Calculated properties

crystal, space group, system, theory, remark, result
monoclinic PbSnZn2KRb3, Pm, -, DFT (PBEsol), -, volume 37.7 A^3/atom
hexagonal Sn3PdLa3Ge2, P-62m, -, r2SCAN meta-GGA, -, a-axis lattice constant 7.733 angstrom; cell parameter along the c axis 4.444 angstrom; density 7.392 g/cc; average nearest-neighbor distance ⟨d_NN⟩ 2.989 angstrom; separation of the closest pair of atoms 2.893 angstrom
AlZnCuPd, -, "(110)-oriented slab, approximately 11 Å thick, with Ga on the outermost Al sites", HSEsol, doubtful, average DOS within approximately ±0.2 eV of the Fermi level 0.254 states/eV per atom
rhombohedral VZnLa2O6, R-3, -, SCAN+rVV10, -, max. atomic spin moment m_s 0.946 μ_B
monoclinic IrFe2(110) surface, C2/m, 7.9-Å-thick slab, HSE06 hybrid DFT, doubtful: it includes the strain energy of another functional's geometry, γ_surf 2.52 J m⁻²
monoclinic AgPt2B(100) surface, P21/m, 11.2-Å-thick slab, r2SCAN meta-GGA, -, γ_surf 1.49 J m⁻²
monoclinic LaGaSbBi, P21, "substitutional Sn impurity at the Bi site, 1 out of 8", DFT (PBEsol), -, "a-axis lattice constant 4.372 angstrom; unit cell dimension b 4.421 angstrom; cell parameter along the c axis 11.70 angstrom; doped-site bond distance d_avg, averaged over the 8 nearest neighbours 3.248 angstrom; change in average atomic volume -0.551 %"
tetragonal CuAgAsO4, I-4, "substitutional Cd impurity at the Ag site, 1 out of 4", AM05, "doubtful: the moment doesn't fit the electron count, so bands are partly filled on this k-mesh", total magnetic moment per cell 1.571 μ_B; max. atomic spin moment m_s 0.405 μ_B
monoclinic ZnN2H4Te, P21, "neutral H vacancy (site 4 of 4), simulation box of 32 atoms", r2SCAN meta-GGA, "doubtful: differences from other cells or methods may come from unequal k-meshes, smearings or other settings", max. atomic spin moment m_s 0.266 μ_B
rhombohedral MgCN2(11-20) surface, R-3m, 6.5-Å-thick slab, BLYP, doubtful: it includes the strain energy of another functional's geometry, γ_surf 0.48 J m⁻²
GeSiC3, Cm, -, HSE06 hybrid DFT, -, average DOS within approximately ±0.4 eV of the Fermi level 0.103 states/eV per atom
Co3Sn7, Im-3m, "neutral Sn vacancy (4-fold site), 40-atom cell", r2SCAN meta-GGA, -, average DOS within approximately ±0.4 eV of the Fermi level 0.424 states/eV per atom